Calculated properties

compound & symmetry & case & theory & remark & electron effective mass m* [m0] \\
\hline
W3MoS6Se2 & P3m1, trigonal & -1.5% uniaxial strain along [11-20] & optB88-vdW & - & 0.71 \\
BaPbZr2O6 & P4/mmm, tetragonal & -4.5% uniaxial strain along [110] & GLLB-SC & doubtful & 0.54 \\
Pb2HfTiO6 & Imm2, orthorhombic & - & mBJ & - & 1.21 \\
Ruddlesden-Popper Sr2ZrO4 & I4/mmm & -4.5% biaxial strain in the (001) plane & r2SCAN meta-GGA & doubtful & 0.50 \\
Zr3Ge3N8 & C2, monoclinic & - & DFT (PBE) & - & 0.75 \\
ZrTiCo2Bi2 & P-4m2, tetragonal & - & r2SCAN meta-GGA & doubtful & 1.79 \\
delafossite InCuO2 & - & at 1.5 GPa & DFT-LDA & - & 0.50 \\
Ag2AlInTe4 & I-4, tetragonal & - & rSCAN & - & 0.10 \\
GeTiO4 & F-43m, cubic & - & r2SCAN meta-GGA & - & 4.05 \\
CdPbSSe & R3m, rhombohedral & +1.5% biaxial strain in the (11-20) plane, other dimensions held & DFT (PBE) & - & 0.22 \\
Ca2SrP2O8 & R-3m, rhombohedral & +1.2% uniaxial strain along [0001] & DFT (PBEsol) & - & 1.38 \\
chalcopyrite zinc germanium phosphide & I-42d, tetragonal & - & DFT (PBE) & doubtful & 0.22 \\
InGaMgO4 & R3m, rhombohedral & +1% uniaxial strain along [0001] & DFT (PBE) & - & 0.23 \\
Cd3ZnSSe3 & Cm, monoclinic & +3% biaxial strain in the (001) plane & GLLB-SC & - & 0.12 \\
calcium selenide & Fm-3m, cubic & on the lattice of PbSe & rev-vdW-DF2 & - & 0.44 \\
Al8As5Sb3 & Cm, monoclinic & - & DFT (PBE) & - & 0.10 \\
AgBiF4 & R-3m, rhombohedral & on the lattice of NaBiF4 & DFT-LDA & - & 0.82 \\
MgPb2S2Se & Imm2 & +1% biaxial strain in the (100) plane & GLLB-SC & - & 0.28 \\
Ge3Hf3N8 & P-6, hexagonal & - & DFT (PBE) & - & 0.33 \\
K2TaVO6 & Amm2, orthorhombic & -2.25% biaxial strain in the (001) plane, other dimensions held & DFT (PBEsol) & - & 0.68 \\
sulfur & P3221, trigonal & - & PBEsol+D3 & - & 0.46 \\
hafnium titanate & I-4m2, tetragonal & +1.5% biaxial strain in the (110) plane & DFT (PBE) & doubtful & 0.87 \\
GeSnI4 & - & ultrathin sheet & PBEsol+D3 & - & 0.26 \\
In4AlP5 & Imm2, orthorhombic & at 4 GPa & GLLB-SC & - & 0.13 \\